r2SCAN meta-GGA predicts that ScTi₂N (scandium titanium nitride) (Cmmm, no. 65) has a zz component of the Sc electric-field-gradient tensor in its principal axis system of -1.77 ×10²¹ V/m², a quadrupole asymmetry parameter for scandium of 0.09, a Sc quadrupolar coupling constant C_Q (absolute value) of 9.39 MHz, a highest pure quadrupole resonance frequency of scandium of 2.01 MHz, a zz component of the Ti electric-field-gradient tensor in its principal axis system of 6.93 ×10²¹ V/m² and a quadrupole asymmetry parameter for titanium of 0.30.
r2SCAN meta-GGA predicts that BaCuSi₂ (barium copper silicide) (Pmmn, no. 59) has a Cu quadrupolar coupling constant C_Q (absolute value) of 4.60 MHz, a highest pure quadrupole resonance frequency of copper of 2.31 MHz, a zz component of the Si electric-field-gradient tensor in its principal axis system of -1.75 ×10²¹ V/m² and a quadrupole asymmetry parameter for silicon of 0.48.
r2SCAN meta-GGA gives TiVAl₆ intermetallic (P4/mmm, no. 123) a d_NN(Al–Al) of 2.67 Å, a shortest Ti–Al distance of 2.67 Å and a shortest V–Al distance of 2.67 Å.
r2SCAN+U gives Cs₇Cu₆F₁₉ (cesium copper fluoride) (P2₁/c, no. 14) a shortest Cu–F distance of 1.87 Å and a shortest Cs–F distance of 2.97 Å.
r2SCAN+rVV10 predicts that Sr₃AsN (Imma, no. 74) has an electron effective mass for density of states calculations of 0.51 m_e, an effective density of states for electrons at T = 300 K of 9.1e+18 cm^-3, an energy separation to the next conduction band of 0.00 eV, a m_h* of 0.80 m_e, a valence-band density-of-states effective mass of 0.91 m_e and an effective DOS N_v (T = 300 K) of 2.2e+19 cm^-3.
r2SCAN+rVV10 gives Cs3HgCl5 (I4/mcm) a shortest Hg–Cl distance of 2.50 Å and a shortest Cs–Cl distance of 3.34 Å.
r2SCAN meta-GGA predicts that LaMg₄Cu intermetallic (Pmma, no. 51) has an average Bader volume of La of 29.9 Å³, an average Bader volume of Mg of 15.8 Å³ and an average Bader volume of Cu of 47.6 Å³.
r2SCAN+rVV10 shifted to the HSE06 gap gives BaAg2(CO3)2 (P-3) a direct-transition absorption onset at α = 1 × 10⁴ cm⁻¹ of 4.80 eV, a computed offset of the absorption onset above the band gap of 0.71 eV, a direct-transition absorption onset at α = 10 × 10⁴ cm⁻¹ of 6.35 eV, a linear absorption coefficient (direct transitions, 589 nm) of 0.00 per μm and a maximum theoretical PV efficiency for a 0.5-micrometer-thick absorber (direct absorption only) of 0.0 %.
r2SCAN meta-GGA predicts that NiAlON (P4/nmm) has a real dielectric function ε_1(633 nm) of 8.2 and an imaginary permittivity ε″ at 633 nm of 7.7.
r2SCAN meta-GGA predicts that Ti2Ag3 (P4/nmm) has a bare conduction-electron plasma energy E_p of 2.89 eV, a minimum principal-axis bare plasma energy ħω_p,min of 1.76 eV, a lowest plasmon frequency of 10.76 eV, a localised surface plasmon Q factor (−ε_1/ε_2) for 633 nm light of 0.15, a solar absorptance of an opaque sample of 45 % and a luminous transmittance T_lum for a 10 nm thin film of 27 %.
r2SCAN+U predicts that AgCu(SeO₄)₂ (P1̄, no. 2) has an Ag 4d electron count per atom (filled states) of 9.4, a mean energy of the filled silver 4d states measured from the valence band edge of -2.83 eV, a Cu 3d electron count per atom (filled states) of 9.2, a mean energy of the filled copper 3d states measured from the valence band edge of -3.58 eV, a Se 4p electron count per atom (filled states) of 1.4 and a mean energy of the filled selenium 4p states measured from the valence band edge of -6.24 eV.
r2SCAN meta-GGA gives La2Zn7In (P-4m2) an average Bader volume of La of 23.4 Å³, an average Bader volume of Zn of 18.7 Å³ and an average Bader volume of In of 23.8 Å³.
r2SCAN meta-GGA predicts that Ta₂NiIr intermetallic (I4/mmm, no. 139) has an incompressibility of 258 GPa.
r2SCAN meta-GGA gives Ti₃PdZn₄ intermetallic (Pmmn, no. 59) a d_NN(Zn–Zn) of 2.55 Å, a shortest Pd–Zn distance of 2.58 Å, a shortest Ti–Pd distance of 2.69 Å and a shortest Ti–Zn distance of 2.69 Å.
r2SCAN+rVV10 predicts that C4H14O8P2Zn (C2/c) has a P 3p electron count per atom (filled states) of 1.3, a mean energy of the filled phosphorus 3p states measured from the valence band edge of -4.95 eV, an O 2p electron count per atom (filled states) of 5.1 and a mean energy of the filled oxygen 2p states measured from the valence band edge of -2.88 eV.
r2SCAN+rVV10 shifted to the HSE06 gap predicts that K(NH₃)₂Cl (C2/c, no. 15) has a n(589 nm) at 15° from the a axis of 1.56, an index of refraction for b-polarized light (589 nm) of 1.57 and a principal refractive index at 589 nm (axis inclined 41° to c) of 1.59.
r2SCAN+rVV10 gives Tl3Ce3ScS8 (R-3m) an average Bader volume of Tl of 31.2 Å³, an average Bader volume of Ce of 19.6 Å³, an average Bader volume of Sc of 10.5 Å³ and an average Bader volume of S of 31.0 Å³.
r2SCAN+U predicts that hodgkinsonite (Zn₂MnSiO₄(OH)₂) has a second-order elastic constant C44 of 44.6 GPa, a second-order elastic constant C55 of 32.7 GPa, a second-order elastic constant C66 of 37.4 GPa, a second-order elastic constant C15 of 13.5 GPa, a second-order elastic constant C25 of 9.2 GPa and a second-order elastic constant C35 of 6.3 GPa.
r2SCAN+rVV10 shifted to the HSE06 gap gives C14H10O2N2Cl2 (P-1) a static refractive index n(0) of 1.82, an ε_∞ of 3.31, a real refractive index (589 nm) of 1.88, a long-wavelength refractive-index anisotropy of 0.413, a birefringence Δn at 589 nm of 0.472 and a reciprocal dispersive power of 19.
r2SCAN meta-GGA predicts that NaCe₄N₅ (sodium cerium nitride) (C2/m, no. 12) has a Ce 5d electron count per atom (filled states) of 1.6, a band center ε_5d − E_F of occupied Ce states of -3.06 eV, a Ce 4f electron count per atom (filled states) of 1.0, a band center ε_4f − E_F of occupied Ce states of -1.31 eV, a N 2p electron count per atom (filled states) of 3.9 and a band center ε_2p − E_F of occupied N states of -2.74 eV.
r2SCAN meta-GGA predicts that Ti₂Si₃ (titanium silicide) (Fmmm, no. 69) (remark: metallic, and in good metals electrons carry most of the heat) has a Pugh ratio (K/G) of 1.34, a compressional wave velocity of 8.20 km/s, a transverse acoustic velocity of 5.02 km/s, an average sound speed v_avg of 5.54 km/s, a Debye temperature θ_D of 674 K and a minimum phonon thermal conductivity of 1.7 W/(m K).
r2SCAN meta-GGA predicts that Sc3Zr3FeSb2 (P-62m) has a Zr quadrupolar coupling constant C_Q (absolute value) of 11.5 MHz, a highest pure quadrupole resonance frequency of zirconium of 3.17 MHz, a zz component of the Fe electric-field-gradient tensor in its principal axis system of 3.61 ×10²¹ V/m², a quadrupole asymmetry parameter for iron of 0.00, a zz component of the Sb electric-field-gradient tensor in its principal axis system of 0.39 ×10²¹ V/m² and a quadrupole asymmetry parameter for antimony of 0.00.
r2SCAN meta-GGA gives MgWFe₄ intermetallic (F4̄3m, no. 216) a g(E_F) of 0.51 per eV per atom.
r2SCAN meta-GGA predicts that Th3Pt4Al4 (Immm) has an average partial charge on thorium by Bader partitioning of 1.77 e, an average partial charge on platinum by Bader partitioning of -2.98 e and an average partial charge on aluminum by Bader partitioning of 1.65 e.
r2SCAN meta-GGA predicts that Ba3In2O4S2 (I4/mmm) has an electron band mass of 0.26 m_e.
r2SCAN meta-GGA gives TiTaNbRh (P4mm) an ω_p of 4.86 eV, an rms electron group velocity at E_F of 4.94 ×10⁵ m/s, an interconnect figure of merit ρλ of 11.4 ×10⁻¹⁶ Ω m², a minimum plasma frequency of 3.71 eV, a largest principal plasma frequency of 5.34 eV and a figure of merit ρλ along the optimal transport axis of 9.54 ×10⁻¹⁶ Ω m².
r2SCAN meta-GGA gives LaMg₃Rh intermetallic (P2₁/m, no. 11) a shortest La–Rh distance of 2.69 Å and a shortest Mg–Rh distance of 2.74 Å.
r2SCAN meta-GGA gives Cs₃(AsF₆)F (P4/mbm, no. 127) an electron band mass of 29.00 m_e.
r2SCAN meta-GGA predicts that Rh₂MnIn intermetallic (P4/mmm, no. 123) has an orbital-resolved DOS at E_F for Rh 4d (eV⁻¹ per Rh atom) of 0.44, an orbital-resolved DOS at E_F for Mn 3d (eV⁻¹ per Mn atom) of 0.31, an orbital-resolved DOS at E_F for In 5s (eV⁻¹ per In atom) of 0.032 and an orbital-resolved DOS at E_F for In 5p (eV⁻¹ per In atom) of 0.14.
r2SCAN+rVV10 predicts that RbLiPbO₂ (rubidium lithium lead oxide) (C2/m, no. 12) has an electron effective mass for density of states calculations of 1.2 m_e, an effective density of states for electrons at T = 300 K of 3.2e+19 cm^-3, an energy separation to the next conduction band of 0.25 eV, a m_h* of 2.1 m_e, a valence-band density-of-states effective mass of 4.8 m_e and an effective DOS N_v (T = 300 K) of 2.6e+20 cm^-3.
r2SCAN+rVV10 gives rubidium germanium chloride (RbGeCl₃) (P2₁/m, no. 11) a hull distance of 0.0 meV per atom, a cohesive energy per atom of 3.33 eV per atom and a mass per unit volume of 2.97 g/cm^3.
r2SCAN+rVV10 predicts that RbK₃Na₂As₂ (rubidium potassium sodium arsenide) (P3m1, no. 156) has a Pugh ratio (K/G) of 1.58, a compressional wave velocity of 3.61 km/s, a transverse acoustic velocity of 2.11 km/s, an average sound speed v_avg of 2.34 km/s, a Debye temperature θ_D of 218 K and a minimum phonon thermal conductivity of 0.43 W/(m K).